DFT results

According to rVV10, monoclinic HSbS2 (space group C2/m) has a lowest optical phonon at the zone centre (negative if imaginary) of -26.62 cm⁻¹.

According to PET-MAD-S 1.6 (machine-learned potential), monoclinic Cu2ZnSiO4 (space group C2/m) has a lowest optical phonon at the zone centre (negative if imaginary) of 114.2 cm⁻¹, a mean lattice thermal conductivity at 300 K of 11.79 W/(m K) and a mean lattice thermal conductivity at 300 K with a single isotope of each element of 12.04 W/(m K).

According to rVV10, monoclinic NaSbOCl4 (space group C2/m) (remark: doubtful) has a lowest optical phonon at the zone centre (negative if imaginary) of -79.90 cm⁻¹.

At the PET-MAD-S 1.6 (machine-learned potential) level, orthorhombic FrK3Br4 (space group Cmmm) (cell parameters taken from FrRb3Br4) shows a lowest optical phonon at the zone centre (negative if imaginary) of 30.40 cm⁻¹.

According to SevenNet-0 (machine-learned potential), cubic K2TaRuO6 (space group Fm-3m) (remark: not the ground state) has a lowest optical phonon at the zone centre (negative if imaginary) of 124.0 cm⁻¹.

According to HSE06, orthorhombic K2ZnS2 (space group Ibam) has a lowest optical phonon at the zone centre (negative if imaginary) of 83.83 cm⁻¹.

At the HSE03 level, tetragonal ZrTa (space group P4/nmm) shows a lowest optical phonon at the zone centre (negative if imaginary) of 103.3 cm⁻¹.

At the SevenNet-l3i5 (machine-learned potential) level, tetragonal Cd2SSe (space group I41/amd) (at 2 GPa) shows a lowest optical phonon at the zone centre (negative if imaginary) of 38.94 cm⁻¹.

According to PET-MAD-S 1.6 (machine-learned potential), hexagonal Zr3Ti3Ge2As (space group P-62m) (under biaxial strain of +1% in the (0001) plane) has a lowest optical phonon at the zone centre (negative if imaginary) of 114.6 cm⁻¹.

According to vdW-DF, orthorhombic hafnium(IV) sulfide (HfS2) (space group Pca21) has a lowest optical phonon at the zone centre (negative if imaginary) of 64.86 cm⁻¹.

At the rVV10 level, NbF4 (space group I4/mmm) (-1% uniaxial strain along [100]) shows a lowest optical phonon at the zone centre (negative if imaginary) of 95.22 cm⁻¹.

According to PET-OMAD-S (machine-learned potential), trigonal Lu3Zr2N4 (space group P-3m1) has a lowest optical phonon at the zone centre (negative if imaginary) of 65.65 cm⁻¹.